reactant complex of the gas-phase ligand exchange Ni(EtCp)2 + Al(CH3)3 → Ni(EtCp)(CH3) + Al(EtCp)(CH3)2, in the S = 1 spin state by ωB97X-D3(BJ) -> Ni-C distance (bond that the reaction breaks) 2.18 Å, Ni-C Mayer bond order (bond that the reaction breaks) 1.72, Al-C distance (bond that the reaction breaks) 1.96 Å, Al-C Mayer bond order (bond that the reaction breaks) 1.06, Ni-C distance (bond that the reaction forms) 5.06 Å, Ni-C Mayer bond order (bond that the reaction forms) 0.00
an intermediate of the gas-phase ligand exchange Ni(EtCp)2 + AlCl3 → Ni(EtCp)Cl + Al(EtCp)Cl2, triplet, with both the old and the new bonds by ωB97X-D3(BJ) -> Ni-C distance (bond that the reaction breaks) 2.34 Å, Ni-C Mayer bond order (bond that the reaction breaks) 0.69, Al-Cl distance (bond that the reaction breaks) 2.20 Å, Al-Cl Mayer bond order (bond that the reaction breaks) 0.78, Ni-Cl distance (bond that the reaction forms) 2.35 Å, Ni-Cl Mayer bond order (bond that the reaction forms) 0.49